Calculated properties

amorphous gallium zinc oxide with an atomic Ga:Zn ratio of 5:1, Ga atom (bonded to 4 O; 2.85 Å from the defect) at an O vacancy (charge +2; the missing O was bonded to 2 Ga and 1 Zn; nearest metals Zn at 2.1 Å, Ga at 2.4 Å, Ga at 2.6 Å, Ga at 2.9 Å and Ga at 3.2 Å); HSE06 on r²SCAN geometries (remark: such values missed their lab check; a learned potential made the glass); C_Q(⁷¹Ga) 24.7 MHz
amorphous indium gallium oxide with an atomic In:Ga ratio of 1:1, Ga atom (bonded to 4 O; 3.30 Å from the defect) at interstitial H (charge -1; as H on metal; nearest metals Ga at 1.5 Å, In at 2.3 Å, Ga at 3.2 Å, In at 3.3 Å and Ga at 3.3 Å); LAK on r²SCAN geometries (remark: such values missed their lab check; a learned potential made the glass; usually not the lowest form at this charge); C_Q(⁷¹Ga) 11.8 MHz
amorphous In-Ga oxide (In:Ga = 1:2), Ga atom (bonded to 5 O; 2.57 Å from the defect) at interstitial H (charge -1; as a hydroxyl; nearest metals Ga at 2.5 Å, Ga at 2.6 Å, In at 2.8 Å, In at 3.0 Å and In at 3.1 Å); LAK on r²SCAN geometries (remark: such values missed their lab check; a learned potential made the glass; metals trap two of the electrons, and in HSE06 such forms are almost never as stable as charge +1; includes a lasting rearrangement of the glass); C_Q(⁷¹Ga) 26.8 MHz
amorphous gallium zinc oxide with an atomic Ga:Zn ratio of 1:1, Ga atom (bonded to 4 O; 3.37 Å from the defect) at interstitial H (charge +1; as a hydroxyl; nearest metals Zn at 2.4 Å, Zn at 2.4 Å, Zn at 2.6 Å, Ga at 2.7 Å and Zn at 2.7 Å); LAK on r²SCAN geometries (remark: such values missed their lab check; a learned potential made the glass; includes a lasting rearrangement of the glass); C_Q(⁷¹Ga) -5.5 MHz
In-Ga-Zn oxide (amorphous, 1:1:2 metal atomic ratio), Ga atom (neighbours O at 1.91, 1.92, 1.95 and 1.96 Å; H at 1.66 Å; nearest metal Ga at 3.17 Å; 1.66 Å from the defect) at interstitial H (charge -1; as H on metal; nearest metals Ga at 1.7 Å, In at 1.9 Å, Zn at 2.8 Å, Zn at 2.9 Å and Zn at 3.2 Å); r2SCAN meta-GGA (remark: such values missed their lab check; a learned potential made the glass; usually not the lowest form at this charge); C_Q(⁷¹Ga) -15.4 MHz; quadrupolar asymmetry parameter η_Q 0.61
amorphous Ga2O3, Ga atom (bonded to 5 O; 3.08 Å from the defect) at interstitial H (charge -1; as H on metal; nearest metals Ga at 1.6 Å, Ga at 2.3 Å, Ga at 3.0 Å, Ga at 3.1 Å and Ga at 3.2 Å); HSE06 on r²SCAN geometries (remark: such values missed their lab check; a learned potential made the glass; usually not the lowest form at this charge); C_Q(⁷¹Ga) 18.8 MHz
In-Ga-Zn oxide (amorphous, 2:3:1 metal atomic ratio), Ga atom (bonded to 4 O; 2.62 Å from the defect) at interstitial H (charge +1; as a hydroxyl; nearest metals Ga at 2.5 Å, Ga at 2.6 Å, Ga at 2.6 Å, Zn at 2.7 Å and In at 2.8 Å); r2SCAN meta-GGA (remark: such values missed their lab check; a learned potential made the glass); C_Q(⁷¹Ga) -13.7 MHz; quadrupolar asymmetry parameter η_Q 0.12
amorphous In-Ga oxide (In:Ga = 1:5), Ga atom (bonded to 4 O at 1.83 to 1.88 Å) (the lower in coupling of 2 such), defect-free, quenched sample 5; r²SCAN with semicore states (remark: such values missed their lab check; a learned potential made the glass); C_Q(⁷¹Ga) -17.3 MHz
amorphous phase of InGaZnO4 (270 K/ps quench), Ga atom (neighbours O at 1.87, 1.87 and 1.91 Å; H at 1.51 Å; nearest metal In at 2.96 Å; 1.51 Å from the defect) at an O vacancy with one H 4.0 Å away (charge -1; as H on metal; the missing O was bonded to 2 In and 1 Ga; the metals nearest to the vacant site are Zn at 1.7 Å, In at 2.0 Å, In at 2.5 Å, Zn at 3.0 Å and Ga at 3.5 Å); r2SCAN meta-GGA (remark: such values missed their lab check; a learned potential made the glass; it may ionize in a larger cell; metals trap two of the electrons, and in HSE06 such forms are almost never as stable as charge +1); C_Q(⁷¹Ga) -39.0 MHz; quadrupolar asymmetry parameter η_Q 0.33
amorphous indium gallium oxide with an atomic In:Ga ratio of 2:1, Ga atom (bonded to 5 O; 3.31 Å from the defect) at interstitial H (charge -1; as H on metal; nearest metals Ga at 1.7 Å, In at 2.2 Å, In at 2.8 Å, Ga at 2.9 Å and Ga at 3.1 Å); HSE06 on r²SCAN geometries (remark: such values missed their lab check; a learned potential made the glass; the structure isn't a minimum in HSE06; usually not the lowest form at this charge); C_Q(⁷¹Ga) -15.9 MHz
In-Ga-Zn oxide (amorphous, 3:2:1 metal atomic ratio), Ga atom (bonded to 4 O; 3.41 Å from the defect) at interstitial H (charge +1; as a hydroxyl; nearest metals Ga at 2.4 Å, In at 2.6 Å, Ga at 2.7 Å, Ga at 2.7 Å and In at 3.2 Å); LAK on r²SCAN geometries (remark: such values missed their lab check; a learned potential made the glass; the sign means little, as η is near 1); C_Q(⁷¹Ga) -23.2 MHz
In-Ga-Zn oxide (amorphous, 1:3:2 metal atomic ratio), Ga atom (bonded to 5 O; to 4 O without the defect; 3.33 Å from the defect) at an O vacancy (charge 0; the missing O was bonded to 1 In and 2 Ga; nearest metals Ga at 1.8 Å, In at 1.8 Å, Ga at 2.8 Å, Ga at 3.3 Å and Zn at 3.3 Å); r2SCAN meta-GGA (remark: such values missed their lab check; a learned potential made the glass); C_Q(⁷¹Ga) -12.1 MHz; quadrupolar asymmetry parameter η_Q 0.38
In-Ga-Zn oxide (amorphous, 10:1:1 metal atomic ratio), Ga atom (bonded to 6 O; to 5 O without the defect; 2.84 Å from the defect) at interstitial H (charge -1; as a hydroxyl; nearest metals In at 2.5 Å, In at 2.7 Å, In at 2.8 Å, Ga at 2.8 Å and Ga at 2.9 Å); HSE06 on r²SCAN geometries (remark: such values missed their lab check; a learned potential made the glass; it may ionize in a larger cell; metals trap two of the electrons, and in HSE06 such forms are almost never as stable as charge +1); C_Q(⁷¹Ga) 19.4 MHz
In-Ga-Zn oxide (amorphous, 1:2:1 metal atomic ratio), Ga atom (bonded to 4 O at 1.81 to 1.92 Å), defect-free, quenched sample 7; LAK on r²SCAN geometries (remark: such values missed their lab check; a learned potential made the glass; the sign means little, as η is near 1); C_Q(⁷¹Ga) -17.3 MHz
In-Ga-Zn oxide (amorphous, 1:4:1 metal atomic ratio), Ga atom (neighbours O at 1.83, 1.87 and 1.88 Å; H at 1.60 Å; nearest metal Ga at 3.04 Å; 1.6 Å from the defect) at an O vacancy holding one H (charge -1; as H on metal; the missing O was bonded to 1 In, 1 Ga and 1 Zn; nearest metals Ga at 1.7 Å, In at 2.0 Å, Zn at 2.2 Å, Ga at 3.2 Å and Ga at 3.7 Å); HSE06 on r²SCAN geometries (remark: such values missed their lab check; a learned potential made the glass; metals trap two of the electrons, and in HSE06 such forms are almost never as stable as charge +1); C_Q(⁷¹Ga) 15.7 MHz; quadrupolar asymmetry parameter η_Q 0.48
In-Ga-Zn oxide (amorphous, 5:1:6 metal atomic ratio), Ga atom (bonded to 4 O; 3.93 Å from the defect) at an O vacancy with one H 3.3 Å away (charge -1; as H on metal; the missing O was bonded to 2 In and 2 Zn; the metals nearest to the vacant site are In at 1.6 Å, Zn at 1.8 Å, Zn at 2.0 Å, Zn at 2.3 Å and Zn at 3.6 Å); LAK on r²SCAN geometries (remark: such values missed their lab check; a learned potential made the glass; it may ionize in a larger cell; metals trap two of the electrons, and in HSE06 such forms are almost never as stable as charge +1); C_Q(⁷¹Ga) -17.0 MHz
amorphous In-Ga-Zn oxide (In:Ga:Zn = 1:1:4), Ga atom (bonded to 4 O; 3.13 Å from the defect) at interstitial H (charge -1; as H on metal; nearest metals Zn at 1.6 Å, Zn at 1.7 Å, Ga at 3.0 Å, Ga at 3.1 Å and Zn at 3.6 Å); HSE06 on r²SCAN geometries (remark: such values missed their lab check; a learned potential made the glass; usually not the lowest form at this charge); C_Q(⁷¹Ga) 16.3 MHz
In-Ga-Zn oxide (amorphous, 2:1:3 metal atomic ratio), Ga atom (bonded to 4 O; 3.53 Å from the defect) at an O vacancy (charge +2; the missing O was bonded to 1 Ga and 3 Zn; nearest metals Zn at 2.3 Å, Zn at 2.4 Å, Zn at 2.6 Å, Ga at 3.0 Å and Zn at 3.4 Å); r2SCAN meta-GGA (remark: such values missed their lab check; a learned potential made the glass); C_Q(⁷¹Ga) 6.0 MHz; quadrupolar asymmetry parameter η_Q 0.78
amorphous gallium zinc oxide with an atomic Ga:Zn ratio of 2:1, Ga atom (bonded to 4 O; 3.64 Å from the defect) at interstitial H (charge +1; as a hydroxyl; nearest metals Ga at 2.4 Å, Zn at 2.5 Å, Ga at 2.6 Å, Ga at 3.0 Å and Ga at 3.1 Å); r2SCAN meta-GGA (remark: such values missed their lab check; a learned potential made the glass); C_Q(⁷¹Ga) 7.6 MHz; quadrupolar asymmetry parameter η_Q 0.56
amorphous In-Ga-Zn oxide (In:Ga:Zn = 3:1:1), Ga atom (bonded to 4 O; 2.65 Å from the defect) at interstitial H (charge +1; as a hydroxyl; nearest metals In at 2.6 Å, Ga at 2.7 Å, In at 2.7 Å, In at 2.9 Å and In at 3.0 Å); LAK on r²SCAN geometries (remark: such values missed their lab check; a learned potential made the glass); C_Q(⁷¹Ga) -12.9 MHz